First-principles data

transition-state theory on rev-vdW-DF2//r2SCAN+rVV10 predicts that the reaction SiH4(g) → SiH3* + H* (dissociative adsorption) at facing atoms of two dimer rows (bare Si and bare Si) on clean Si(001)-(2×1) (2.36 nm² cell) (remark: r2SCAN+rVV10 missed its lab check on barriers; a state with two lone dangling bonds may have a lower, spin-polarized form) has a log10 of the rate constant of crossing the barrier in s⁻¹ (from the adsorbed state, 800 °C) of 11.7 and a log10 of the rate constant of crossing the barrier in s⁻¹ (from the adsorbed state, 1000 °C) of 11.7. binary-encounter-Bethe (BEB) theory on Hartree-Fock orbitals with an ωB97M-V threshold predicts that gaseous FeF(CO)2 (name: dicarbonylfluoroiron) (remark: not checked against measurements; Hartree-Fock's electronic state may differ from DFT's; a ground state's spin is unsure) has a total electron-impact ionization cross section at 10 eV of 0.168 Å², a total electron-impact ionization cross section at 12 eV of 0.336 Å², a total electron-impact ionization cross section at 15 eV of 0.609 Å², a total electron-impact ionization cross section at 20 eV of 1.64 Å², a total electron-impact ionization cross section at 30 eV of 4.26 Å² and a total electron-impact ionization cross section at 50 eV of 7.05 Å². r2SCAN+rVV10 predicts that rutile-type TiO2 with 4 substitutional Al on the Ti sublattice and 2 vacancies on the O sublattice per 12-formula-unit cell (lowest arrangement found, stress-free, space group Pmma) (remark: not checked against measurements) has an effective coordination number of Al of 5, a largest displacement of Al from its ideal site of 0.24 Å and a largest displacement of O from its ideal site of 0.19 Å. PBEsol gives beryllium hopping between interstitial positions in cubic diamond (carbon) (path: the lowest for long-range travel, charge +2) (remark: the same calculation in r2SCAN missed its lab check) a migration volume (positive if pressure raises the barrier) of 1.3 Å³, a slope of the migration barrier with tensile biaxial strain in the (001) plane of -63 meV/%, a slope of the migration barrier with tensile strain under uniaxial stress along [110] (minimum over orientations) of -72 meV/% and a slope of the migration barrier with tensile strain under uniaxial stress along [110] (maximum over orientations) of 10 meV/%. harmonic transition-state theory on RPBE//rev-vdW-DF2 predicts that the surface reaction SiH3F* → SiH3* + F* on the Si-terminated MnP-type RhSi(011) surface (axes b < a < c) (remark: only an estimate, as no saddle converged) has a log10 of the forward rate constant in s⁻¹ (200 °C) of 10.3, a log10 of the forward rate constant in s⁻¹ (300 °C) of 10.8, a log10 of the forward rate constant in s⁻¹ (400 °C) of 11.1, a log10 of the backward rate constant in s⁻¹ (300 °C, per site at unit coverages) of 2.8 and a log10 of the reaction probability per collision from the gas (300 °C) of -4.9. HSE06 on r2SCAN geometries predicts that an O atom (bonded to 1 In and 3 Zn; 2.56 Å from the defect) at interstitial H (charge +1; as a hydroxyl; nearest metals Zn at 2.4 Å, In at 2.5 Å, Zn at 2.6 Å, In at 2.7 Å and Zn at 2.7 Å) in amorphous In-Zn mixed oxide with a molar In-to-Zn ratio of 1:1 (remark: such values missed their lab check; a learned potential made the glass; includes a lasting rearrangement of the glass) has a quadrupole coupling C_Q of ¹⁷O of -2.78 MHz. r2SCAN+rVV10 gives a surface Ru atom (bonded to 6 Al and 4 Ru, and to Cl of the adsorbate; 0.1 Å above the adsorbate-free surface's top heavy atom; one of 2 alike) beside adsorbed atomic Cl on clean RuAl(110) (coverage 1.00 per nm²) a shortest bond length Ru-Al of 2.54 Å, a longest bond length Ru-Al of 2.68 Å, a shortest bond length Ru-Ru of 2.96 Å, a longest bond length Ru-Ru of 3.03 Å and a bond length Ru-Cl (to the adsorbate) of 2.48 Å. RPBE predicts that Lu(i) in lutetium monosilicide (LuSi) (space group Cmcm) (remark: the same calculation in r2SCAN missed its lab check on diffusion in compounds; its lowest form is Lu on Si's site plus Si interstitial) has a migration barrier (along c) of 1.54 eV, an activation energy of diffusion, formation plus migration (along c, stoichiometric crystal at 300 °C) of 7.70 eV and a migration barrier counted from the lowest metastable state on its path (along c) of 0.99 eV. LAK on r2SCAN geometries predicts that an O atom (bonded to 2 In and 1 Zn; 3.18 Å from the defect) at an O vacancy holding one H (charge +1; as H on metal; the missing O was bonded to 4 Zn; nearest metals Zn at 1.9 Å, Zn at 2.1 Å, Zn at 2.4 Å, Zn at 2.8 Å and Zn at 2.9 Å) in amorphous In-Ga-Zn oxide (In:Ga:Zn = 1:1:4) (remark: such values missed their lab check; a learned potential made the glass) has a quadrupole coupling C_Q of ¹⁷O of 4.76 MHz. r2SCAN-D4//ωB97X-D3(BJ) gives the gas-phase dissociative ionization e⁻ + c-C4F7 → c-C4F6 + F⁺ + 2 e⁻ (parent molecule: heptafluorocyclobutyl radical) (remark: not checked against measurements) a thermochemical threshold energy at 0 K of 20.02 eV. PBEsol on r2SCAN+rVV10 geometries gives perovskite SrTiO3 with 1 Al for Ti and 1 F for O in 4 formula units (lowest arrangement found, stress-free, space group P4, pseudocubic axes a ≤ b ≤ c) (remark: this method missed its lab check) an optical permittivity along a of 5.35, an optical permittivity along b of 5.35 and an optical permittivity along c of 5.09. r2SCAN ΔSCF on HSE06 geometries predicts that the mean line of the regular Si atoms inside the amorphous SiO2 in a stack of model 2 of the polar SiO2/4H-SiC interfaces (remark: one small model of the interface; includes this model's interface dipole) has a core-level Si 2p binding energy (from the valence band maximum of 4H-SiC, calibrated to one measured line) of 102.28 eV. RPBE ΔSCF on r2SCAN+rVV10 geometries gives a C atom (in CH3; bonded to 3 H, and to 2 Rh of the surface) of reacted SiMe3Cl (split into C2H6Si (on Rh), CH3 (on Rh) and Cl (on Rh)) on Rh(111) (clean surface) (coverage 1.01 per nm²) (remark: its lab check passed, but had no case like this; other products may be lower) a core-level C 1s binding energy (from the Fermi level, calibrated to one measured line) of 283.91 eV. r2SCAN+rVV10 gives GeH4 on pristine cubic (bixbyite) In2O3(111) (coverage 0.56 per nm², reacted: split into GeH3 (on O) and H (on O), 1 Ge-H bond opened) (remark: not checked against measurements; electrons probably enter the slab's conduction band, so it's sensitive to the cell and method; other products may be lower) a reactive adsorption energy from the gas (negative if exothermic) of -0.68 eV. r2SCAN molecular dynamics gives the recoil ejection of H from the surface of β-Si3N4(0001) with 6.0 Cl and 6.0 NH per nm² (kick along the outward normal to the H atom, which has 1 H-N bond to the surface and lies 1.01 Å below the highest atom, 1.50 nm² cell at 0 K, one trajectory after a recoil of 5.4 eV) a force pulling the H back (at 43.84 fs) of 0.01 eV/Å. BEEF-vdW on rescaled rev-vdW-DF2 geometries predicts that subsurface interstitial F under the Ir(111) surface (the most weakly bound atom of an adsorbed layer of 10.3 F atoms/nm² (6 per cell), with the others left on the surface, most stable site 2.15 to 4.3 Å deep) (remark: the same calculation in rev-vdW-DF2 missed its lab check on pure metals) has an energy relative to F on the surface of 6.02 eV. r2SCAN on r2SCAN+rVV10 geometries predicts that reacted HF (split into F (on Al) and H (on N)) on AlN(0001), with NH2 on three in four of the top Al atoms and NH3 on the rest (coverage 1.00 per nm²) (remark: the slab has an unscreened polarization field; other products may be lower) has a shift of the vacuum level by the adsorbate (relative to the adsorbate-free surface) of 0.23 eV. RPBE//r2SCAN+rVV10 predicts that the reaction H2 → H* + H* (dissociative adsorption) on bare Ru(0001) (1.01 nm² cell) (remark: not checked against measurements) has an adsorption energy before reaction (negative if bound) of -0.27 eV, a reaction energy (from the separated reactants to the product) of -0.87 eV and a reaction energy (from the separated reactants to the product, at the best site found) of -0.93 eV. r2SCAN (VASP) predicts that As substituting for C at the (0001) stacking fault, (4,1) in Zhdanov notation, in silicon carbide (SiC) (space group P63mc) (4H polytype, Zhdanov numbers counted towards the Si face, charge +1) has a Bader charge of As (on the site nearest the fault plane) of -1.9 e, a shortest As-Si distance (on the site nearest the fault plane) of 2.189 Å, a displacement of As off its site (on the site nearest the fault plane) of 0.01 Å, a Bader charge of As (far from the fault) of -1.9 e, a shortest As-Si distance (far from the fault) of 2.190 Å and a displacement of As off its site (far from the fault) of 0.01 Å. r2SCAN+rVV10//rev-vdW-DF2 predicts that the reaction Ti(N(CH3)2)(Cp)* → Ti(Cp)* + N(CH3)2* on Al-terminated γ-TiAl(110) (remark: the same calculation in rev-vdW-DF2 missed its lab check; the energy of spin polarization is rev-vdW-DF2's; the slab's lower magnetic state isn't used) has an activation barrier from the adsorbed reactant of 1.08 eV. rev-vdW-DF2 gives cyclo-CCCHCH(O)CHCH adsorbed on Mo(110) (remark: some starts fell apart, so it may be short-lived) a shortest bond from adsorbate O to surface Mo of 2.07 Å, a shortest bond from adsorbate C to surface Mo of 2.11 Å, a O-C bond length within the adsorbate of 1.51 Å and a longest C-C bond length within the adsorbate of 1.53 Å. LDA on r2SCAN+rVV10 geometries predicts that Zr substituting for Hf at the 180° domain wall on (100) in ferroelectric orthorhombic (Pca2_1) HfO2 (with the tetragonal pattern kept and the polar layers in register, charge 0, defect at (0.5, 0, 0.5) of the non-polar parent's cell, one defect per 51 Å² of wall) (remark: not checked against measurements; the fixed cell favours places midway through a step) has a binding energy to the wall (positive if they attract) of 0.002 eV. PBEsol on r2SCAN+rVV10 geometries predicts that a polar Pca2_1 Hf0.5Zr0.5O2(001) slab between the (110) faces of two tungsten electrodes shorted together (8 cation planes thick, ordered alloy, bcc W strained to fit the film, abrupt single-domain model, polarization counted from cubic fluorite, with 1/2 N added for each outermost cation at its top interface, polarized toward the top interface) (remark: the same calculation in HSE06 missed its lab check) has an electron barrier (interface that the polarization points away from) of 1.36 eV, an electron barrier (interface that the polarization points toward) of 1.58 eV, a hole barrier (interface that the polarization points away from) of 2.69 eV and a hole barrier (interface that the polarization points toward) of 2.46 eV. PBEsol gives a random distribution of lithium vacancies in Al3Li (space group Pm-3m) (5.8 per 100 lattice sites, or 23% of the Li sites) a typical distance from Li to the nearest Li of 3.95 Å, a typical distance from Li to the nearest Al of 2.80 Å and a typical distance from Al to the nearest Al of 2.77 Å. rev-vdW-DF2 predicts that the sublimation Al2(dmae)2Cl4(s) → Al2(dmae)2Cl4(g) (molecular crystal, space group P21/c, 2 formula units per primitive cell, hypothetical packing copied from the Ga analogue) (remark: this method missed its lab check on differences between like compounds; probably too high, as the crystal has no thermal expansion or disorder) has a sublimation entropy at 298 K and 1 bar of 210 J/(mol K). transition-state theory on rev-vdW-DF2//r2SCAN+rVV10 predicts that the reaction NH2* + BuSH → SBu* + NH3 (BuSH = butanethiol) on aminated (001) surface of monoclinic HfO2 with bridging NH2 and OH densities of 3.8 and 3.8 nm⁻², respectively (1.06 nm² cell, gas at 10 Pa) (remark: not checked against measurements; the slab has a lower form) has a Arrhenius activation energy of desorption of the gaseous product (250 °C) of 0.37 eV and a log10 of the rate constant of desorption of the gaseous product in s⁻¹ (250 °C) of 12.7. HISS predicts that O vacancy in the vicinity of the a-SiO2/a-HfO2 interface (1.2 Å into the amorphous HfO2 from interface 1) (remark: one site in one model; a metastable level in HSE06; a nearby site is lower; a lower state of another sort isn't counted; a lower structure may be missing; the same calculation in HSE06 missed its lab check) has a transition level above valence band of amorphous HfO2 (+2/+1) of 4.49 eV. r²SCAN predicts that the 12 O atoms (those within 4 Å of the defect) at an O vacancy holding one H (charge +1; as H on metal; the missing O was bonded to 2 In, 1 Ga and 1 Zn; nearest metals Ga at 1.8 Å, In at 2.2 Å, In at 2.3 Å, Zn at 2.4 Å and In at 3.6 Å) in InGaZnO4 (amorphous, quench rate = 270 K/ps) (remark: not checked against measurements; a learned potential made the glass; without the cell's charged background, about 0.2 eV higher per unit of positive charge) has a mean initial-state O 1s binding-energy shift (relative to the same atoms without the defect) of 0.24 eV. HSE06 predicts that Ga(Zr) in zirconia (ZrO2) (space group Pca21) (remark: the host's gap may be too narrow; not checked against measurements) has a transition level above valence band (+1/-1) of 1.27 eV and a transition level below conduction band (+1/-1) of 4.26 eV. rev-vdW-DF2 predicts that Al(C2H5)Cl2 on Al-terminated Al3Ti(110) has a zero-point energy change on adsorption of 0 eV, a net Bader charge on the adsorbate of -1.09 e, a work function change on adsorption (one adsorbate per 1.4 nm²) of 0.29 eV and a highest harmonic wavenumber of the adsorbate of 2967 cm-1. rev-vdW-DF2 gives O/C54-TiSi2(111) adlayer system with atomic O on the Si termination (1.36 nm² cell) (remark: not checked against measurements; the surface itself rearranges; at best metastable in rev-vdW-DF2; may be far too high, as forms that rebuild the surface were set aside) a mean formation energy per adsorbate (18.4 per nm², against O2(g)) of -3.60 eV. r²SCAN predicts that an O atom (neighbours Ga at 1.85 Å (which has 4 O), Ga at 1.86 Å (4 O), Ga at 1.88 Å (5 O); 2.97 Å from the defect) at an O vacancy holding one H (charge +1; as H on metal; the missing O was bonded to 3 Ga; nearest metals Ga at 1.9 Å, Ga at 2.3 Å, Ga at 2.3 Å, Zn at 2.5 Å and Ga at 3.4 Å) in amorphous indium gallium zinc oxide with an atomic ratio of In:Ga:Zn = 1:2:1 (remark: not checked against measurements; a learned potential made the glass; without the cell's charged background, about 0.2 eV higher per unit of positive charge; with the core hole its sign may differ) has an initial-state O 1s binding-energy shift (relative to its element's mean in the defect-free film) of 0.14 eV and an initial-state O 1s binding-energy shift (relative to the same atom without the defect) of 0.27 eV.